DFT results

Within r2SCAN meta-GGA, monoclinic Ca2Zn2Ga3 intermetallic (C2/m) is found to have a Bader partial charge averaged over Ca sites of 1.32 e, a Bader partial charge averaged over Zn sites of -0.46 e and a Bader partial charge averaged over Ga sites of -0.58 e.
Within r2SCAN meta-GGA, hexagonal uranium nickel phosphide U2Ni12P7 (P-6) is found to have a Bader partial charge averaged over U sites of 1.59 e, a Bader partial charge averaged over Ni sites of 0.11 e and a Bader partial charge averaged over P sites of -0.65 e.
Within r2SCAN+rVV10, monoclinic C9H6OS (Pc) is found to have a Bader partial charge averaged over C sites of 0.06 e, a Bader partial charge averaged over H sites of 0.08 e, a Bader partial charge averaged over O sites of -1.20 e and a Bader partial charge averaged over S sites of 0.14 e.
orthorhombic Y4PdCu3 intermetallic (Pmm2) was studied in r2SCAN meta-GGA, where its Bader partial charge averaged over Y sites equals 1.54 e, its Bader partial charge averaged over Pd sites equals -1.81 e and its Bader partial charge averaged over Cu sites equals -1.45 e.
LaHfPd2 (R-3m) was studied in r2SCAN meta-GGA, where its Bader partial charge averaged over La sites equals 1.49 e, its Bader partial charge averaged over Hf sites equals 1.39 e and its Bader partial charge averaged over Pd sites equals -1.44 e.
monoclinic strontium phosphide Sr3P14 (P21/c) was studied in r2SCAN meta-GGA, where its Bader partial charge averaged over Sr sites equals 1.54 e and its Bader partial charge averaged over P sites equals -0.33 e.
VW2Cr (P4/mmm) was studied in r2SCAN meta-GGA, where its Bader partial charge averaged over V sites equals 0.76 e, its Bader partial charge averaged over W sites equals -0.50 e and its Bader partial charge averaged over Cr sites equals 0.24 e.
tetragonal nickel palladium tin silicide Ni2Pd2SnSi (P4mm) was studied in r2SCAN meta-GGA, where its Bader partial charge averaged over Ni sites equals -0.26 e, its Bader partial charge averaged over Pd sites equals -0.36 e, its Bader partial charge averaged over Sn sites equals 0.51 e and its Bader partial charge averaged over Si sites equals 0.73 e.
Within r2SCAN meta-GGA, InTiS2 (C2/m) is found to have a Bader partial charge averaged over In sites of 0.44 e, a Bader partial charge averaged over Ti sites of 1.78 e and a Bader partial charge averaged over S sites of -1.11 e.
orthorhombic strontium magnesium silicide SrMg5Si2 (Immm) was studied in r2SCAN meta-GGA, where its Bader partial charge averaged over Sr sites equals 1.34 e and its Bader partial charge averaged over Si sites equals -3.25 e.
Within r2SCAN meta-GGA, LaAg2Al4Si (P4/nmm) is found to have a Bader partial charge averaged over La sites of 1.47 e, a Bader partial charge averaged over Ag sites of -2.39 e, a Bader partial charge averaged over Al sites of 1.34 e and a Bader partial charge averaged over Si sites of -2.06 e.
Within r2SCAN+rVV10, CuSbAsTe (R-3m) is found to have a Bader partial charge averaged over Cu sites of 0.17 e, a Bader partial charge averaged over Sb sites of 0.42 e, a Bader partial charge averaged over As sites of -0.35 e and a Bader partial charge averaged over Te sites of -0.24 e.